DFT results

compound	symmetry	functional	result
Mn(PO4)(OH)	P-1	r2SCAN+U	average electron effective mass 1.80 m0
SrYAuSe3	P21/m	r2SCAN+rVV10	elastic tensor component C11 60.1 GPa; elastic tensor component C12 28.9 GPa; elastic tensor component C13 48.5 GPa; elastic tensor component C22 112 GPa; elastic tensor component C23 38.3 GPa; elastic tensor component C33 72.5 GPa
Ba2Sr3Al5Sn	P-6m2	r²SCAN	Ba 5d projected DOS at the Fermi level (states/eV per Ba atom) 0.14; Sr 4d projected DOS at the Fermi level (states/eV per Sr atom) 0.23; Al 3p projected DOS at the Fermi level (states/eV per Al atom) 0.24; Sn 5s projected DOS at the Fermi level (states/eV per Sn atom) 0.005; Sn 5p projected DOS at the Fermi level (states/eV per Sn atom) 0.22
BaEu(OH)2Cl2	P3m1	r²SCAN	principal EFG component Vzz at the Ba site 9.18 ×10²¹ V/m²; barium electric field gradient (EFG) asymmetry parameter 0.00; Ba NQCC (absolute value) 52.4 MHz; Ba NQR frequency ν_NQR (highest line) 26.2 MHz; principal EFG component Vzz at the Eu site 14.6 ×10²¹ V/m²; europium electric field gradient (EFG) asymmetry parameter 0.00